Computed values

Ag₄SiGeS₆ (Cm), 4 GPa by HSE06 hybrid DFT => calculated smallest direct gap 2.391 eV
C₂H₉N₄O₄As (Cc) by RS-DDH => calculated smallest direct gap 8.382 eV